With DFT (r2SCAN), we obtain for the (20-1) surface of FeNi (space group C2/m) (ending in Ni over Fe) a magnetization integrated within the sphere around each topmost Ni atom of 0.90 μB and a magnetization integrated within the sphere around each topmost Fe atom of 3.09 μB.
With DFT (r2SCAN), we obtain for the monoclinic BiGdO3(010) surface (space group Cm) (Gd termination above 2 O) a magnetization integrated within the sphere around each topmost Gd atom of 6.75 μB.
Calculations on the monoclinic V3Se4(20-1) surface (space group C2/m) (Se termination above VSe) with DFT (r2SCAN) yield a magnetization integrated within the sphere around each topmost V atom of 1.72 μB.
Calculations on the rhombohedral Fe6ScGe4(01-12) surface (space group R-3m) (Ge termination above 2 Fe) with DFT (r2SCAN) yield a magnetization integrated within the sphere around each topmost Fe atom of 2.86 μB.